Computed values

Q: What does PBE give for Pt5Ni3Ge2Si6 (Pm) (+2.25% axial strain along [100] at fixed cross-section)?
A: The average nearest-neighbor distance is 2.394 angstrom, the shortest Ge–X distance (X in the first shell) is 2.464 angstrom and the longest Ge–neighbour distance in the first coordination sphere is 2.892 angstrom.

Q: What does r2SCAN give for PbZrO3 (Pm-3m) (in the PbTiO3 lattice)?
A: The average nearest-neighbor distance is 2.133 angstrom and the average of the 6 shortest interatomic distances from the Zr site is 1.970 angstrom.

Task: estimate the PBEsol result for a 2D sheet of Bi2SeTe2.
Answer: average nearest-neighbor distance 3.003 angstrom, height difference Δz between the highest and lowest atoms 7.371 angstrom, length of lattice vector a 4.272 angstrom and average of the 6 shortest interatomic distances from the Bi site 3.086 angstrom

Task: estimate the PBEsol result for MgZnO2 (Pmc21) (+2% axial strain along [100] at fixed cross-section).
Answer: average nearest-neighbor distance 1.982 angstrom, shortest O–X distance (X in the first shell) 1.978 angstrom and longest O–neighbour distance in the first coordination sphere 1.997 angstrom

Task: estimate the PBEsol result for a sheet of NbSI2 (remark: doubtful).
Answer: average nearest-neighbor distance 2.501 angstrom

Task: estimate the PBEsol result for LaRh3Ga2 (P6/mmm) ((0001) in-plane biaxial strain of +2%, no out-of-plane cell relaxation).
Answer: average nearest-neighbor distance 2.646 angstrom, shortest Ga–X distance (X in the first shell) 2.518 angstrom and longest Ga–neighbour distance in the first coordination sphere 2.518 angstrom

Q: What does PBEsol give for HoFe2Sn2 (I4/mmm) (on the lattice of HoRu2Sn2)?
A: The average nearest-neighbor distance is 2.734 angstrom and the average of the 4 shortest interatomic distances from the Fe site is 2.552 angstrom.

Q: What does PBEsol give for a 2D sheet of InS (εxx = +4.5%, other strain components zero, x ∥ shortest lattice vector)?
A: The average nearest-neighbor distance is 2.524 angstrom, the height difference Δz between the highest and lowest atoms is 5.060 angstrom, the shortest S–X distance (X in the first shell) is 2.524 angstrom and the longest S–neighbour distance in the first coordination sphere is 2.546 angstrom.

Q: What does PBE give for TiNb2N3 (Immm) (+2% axial strain along [001] at fixed cross-section)?
A: The average nearest-neighbor distance is 2.158 angstrom, the shortest Nb–X distance (X in the first shell) is 2.189 angstrom and the longest Nb–neighbour distance in the first coordination sphere is 2.256 angstrom.

Q: What does PBEsol give for Sr2HfTiO6 (I4/m) (+3% biaxial strain in the (110) plane, other dimensions held)?
A: The average nearest-neighbor distance is 2.134 angstrom, the shortest Sr–X distance (X in the first shell) is 2.666 angstrom and the longest Sr–neighbour distance in the first coordination sphere is 3.160 angstrom.

Q: What does LDA give for CoNiGeSi (Pmn21) (in the PdNiGeSi lattice)?
A: The average nearest-neighbor distance is 2.337 angstrom and the average of the 10 shortest interatomic distances from the Co site is 2.591 angstrom.

Q: What does PBEsol give for FeCoB2 (P21/m) (+2.4% biaxial strain in the (010) plane, other dimensions held)?
A: The average nearest-neighbor distance is 1.992 angstrom, the shortest Fe–X distance (X in the first shell) is 2.123 angstrom and the longest Fe–neighbour distance in the first coordination sphere is 2.148 angstrom.

Q: What does PBEsol give for GaAl2P3 (C222) ((010) in-plane biaxial strain of -3%, no out-of-plane cell relaxation)?
A: The average nearest-neighbor distance is 2.316 angstrom, the shortest Al–X distance (X in the first shell) is 2.318 angstrom and the longest Al–neighbour distance in the first coordination sphere is 2.321 angstrom.

Task: estimate the PBE result for a 2D sheet of CaCdCl4 (uniaxial strain of +3% in the sheet plane, transverse to the shortest primitive vector, no Poisson relaxation).
Answer: average nearest-neighbor distance 2.704 angstrom, height difference Δz between the highest and lowest atoms 2.824 angstrom, shortest Cl–X distance (X in the first shell) 2.688 angstrom and longest Cl–neighbour distance in the first coordination sphere 2.812 angstrom

Task: estimate the r2SCAN result for HfTaNb4N6 (Pm) (-3.6% axial strain along [010] at fixed cross-section).
Answer: average nearest-neighbor distance 2.179 angstrom, shortest Nb–X distance (X in the first shell) 2.163 angstrom and longest Nb–neighbour distance in the first coordination sphere 2.243 angstrom

Task: estimate the PBEsol result for Ge2STe (Pm) (+1.5% shear strain between [001] and [010]).
Answer: average nearest-neighbor distance 2.555 angstrom, shortest S–X distance (X in the first shell) 2.430 angstrom and longest S–neighbour distance in the first coordination sphere 2.552 angstrom

Q: What does PBEsol give for CsKHfF6 (P3m1) ((0001) in-plane biaxial strain of +2.4%, no out-of-plane cell relaxation)?
A: The average nearest-neighbor distance is 2.200 angstrom, the shortest Cs–X distance (X in the first shell) is 3.065 angstrom and the longest Cs–neighbour distance in the first coordination sphere is 3.199 angstrom.

Q: What does PBEsol give for GeZr2O6 (I4/mmm) (in the NbZr2O6 lattice)?
A: The average nearest-neighbor distance is 2.165 angstrom and the average of the 8 shortest interatomic distances from the Ge site is 2.147 angstrom.

Task: estimate the PBEsol result for Li2IrReO6 (R3) ((0001) in-plane biaxial strain of +2%, no out-of-plane cell relaxation).
Answer: average nearest-neighbor distance 1.939 angstrom, shortest Li–X distance (X in the first shell) 1.986 angstrom and longest Li–neighbour distance in the first coordination sphere 1.995 angstrom

Task: estimate the PBE result for a 2D sheet of VSe2.
Answer: average nearest-neighbor distance 2.498 angstrom, height difference Δz between the highest and lowest atoms 3.154 angstrom, length of lattice vector a 3.356 angstrom and average of the 6 shortest interatomic distances from the V site 2.498 angstrom

Q: What does PBEsol give for a sheet of ReTe2 (on the lattice of WTe2)?
A: The average nearest-neighbor distance is 2.672 angstrom, the height difference Δz between the highest and lowest atoms is 3.513 angstrom and the average of the 6 shortest interatomic distances from the Re site is 2.672 angstrom.

Task: estimate the PBE result for Ga3AlPBi3 (Cm) (on the lattice of Ga3AlPSb3).
Answer: average nearest-neighbor distance 2.524 angstrom and average of the 4 shortest interatomic distances from the Bi site 2.694 angstrom

Task: estimate the PBE result for Pd2GeBi (Cm) (+1% axial strain along [100] at fixed cross-section).
Answer: average nearest-neighbor distance 2.718 angstrom, shortest Ge–X distance (X in the first shell) 2.634 angstrom and longest Ge–neighbour distance in the first coordination sphere 2.958 angstrom

Task: estimate the r2SCAN+D3(BJ) result for WMoS2Se2 (Pm) ((001) in-plane biaxial strain of +3%, no out-of-plane cell relaxation).
Answer: average nearest-neighbor distance 2.467 angstrom, shortest W–X distance (X in the first shell) 2.421 angstrom and longest W–neighbour distance in the first coordination sphere 2.547 angstrom

Q: What does PBE+D3(BJ) give for BiSbSeTe2 (R3m) ((0001) in-plane biaxial strain of +3.6%, no out-of-plane cell relaxation)?
A: The average nearest-neighbor distance is 3.062 angstrom, the shortest Sb–X distance (X in the first shell) is 3.038 angstrom and the longest Sb–neighbour distance in the first coordination sphere is 3.067 angstrom.

Task: estimate the PBE result for La2ScLuO6 (Pm) (+1% axial strain along [001] at fixed cross-section).
Answer: average nearest-neighbor distance 2.203 angstrom, shortest Sc–X distance (X in the first shell) 2.011 angstrom and longest Sc–neighbour distance in the first coordination sphere 2.052 angstrom

Task: estimate the r2SCAN result for Hf2ZrTiO8 (P-42m) ((001) in-plane biaxial strain of +2.4%, no out-of-plane cell relaxation).
Answer: average nearest-neighbor distance 2.014 angstrom, shortest Zr–X distance (X in the first shell) 2.110 angstrom and longest Zr–neighbour distance in the first coordination sphere 2.397 angstrom

Task: estimate the PBE result for Cs2SnPbCl3Br3 (Pm) (at p = 1.5 GPa) (remark: doubtful).
Answer: average nearest-neighbor distance 2.991 angstrom, shortest Cl–X distance (X in the first shell) 2.763 angstrom and longest Cl–neighbour distance in the first coordination sphere 2.872 angstrom

Q: What does PBE+D3(BJ) give for TaMoS4 (P-6m2) (+1% biaxial strain in the (0001) plane, other dimensions held)?
A: The average nearest-neighbor distance is 2.441 angstrom, the shortest Mo–X distance (X in the first shell) is 2.424 angstrom and the longest Mo–neighbour distance in the first coordination sphere is 2.424 angstrom.

Q: What does rev-vdW-DF2 give for Ge2BiGaTe5 (R3m) (in the Ge2BiSbTe5 lattice)?
A: The average nearest-neighbor distance is 2.936 angstrom and the average of the 6 shortest interatomic distances from the Ga site is 2.982 angstrom.

Task: estimate the PBEsol result for HfZrTi2O8 (P-4m2) (-2.4% biaxial strain in the (110) plane, other dimensions held).
Answer: average nearest-neighbor distance 1.950 angstrom, shortest Ti–X distance (X in the first shell) 1.939 angstrom and longest Ti–neighbour distance in the first coordination sphere 1.946 angstrom

Task: estimate the PBE result for Pt4Zn3Ga3 (P2/m) (+2.4% biaxial strain in the (001) plane, other dimensions held).
Answer: average nearest-neighbor distance 2.581 angstrom, shortest Pt–X distance (X in the first shell) 2.542 angstrom and longest Pt–neighbour distance in the first coordination sphere 3.100 angstrom